Calculated properties

| crystal | symmetry | theory | remark | formation energy [eV/atom] | experiment |
|---|---|---|---|---|---|
| LiTlGe | P63mc | DFT-r2SCAN | doubtful: it includes the strain energy of another functional's geometry | -0.07 | - |
| SnTeO4 | Cmmm | TPSS | doubtful: it includes the strain energy of another functional's geometry | -1.28 | - |
| monoclinic Co₃PtGeSi₃ | Pm, no. 6 | DFT-PBE | doubtful: it includes the strain energy of another functional's geometry | -0.47 | - |
| trigonal SnO₂ | P3₁21, no. 152 | PBE+D3(BJ) | doubtful: it includes the strain energy of another functional's geometry | -1.38 | SnO2 (rutile, P42/mnm): formation enthalpy = -138.8 kcal/mol |
| trigonal Cd₂AsCl | P3m1, no. 156 | MACE-MPA-0 (machine-learned potential) | - | -0.41 | - |
| rhombohedral PbCdSeTe | R3m, no. 160 | DFT-PBEsol | - | -0.40 | - |
| orthorhombic TaHf₂NbSi₄ | Pmmm, no. 47 | DFT-PBEsol | - | -0.44 | - |
| trigonal WMoSe₂S₂ | P3m1, no. 156 | PBE+D3(BJ) | - | -0.80 | - |
| monoclinic AuAgIn₃ | C2, no. 5 | DFT-PBE | - | -0.04 | - |
| Ga2Cu | Fm-3m | PET-OMat-S (machine-learned potential) | - | -0.09 | - |
| monoclinic Pb₃Ge₅ | Pm, no. 6 | PET-OMAD-S (machine-learned potential) | - | 0.19 | - |
| monoclinic Na₂H₂PCl | Pm, no. 6 | DFT-PBE | - | -0.61 | - |
| NbNBr | P-3m1 | PBE+D3(BJ) | - | -0.56 | - |
| HfSnO4 | P-4m2 | DFT-PBE | - | -2.46 | - |
| NiAg7 | Cmmm | DFT-PBE | - | 0.10 | - |
| rhombohedral Ga₂O₃ | R3m, no. 160 | BLYP | doubtful: it includes the strain energy of another functional's geometry | -1.82 | Ga2O3 (C2/m): formation enthalpy = -1089 kJ/mol (298.15 K) |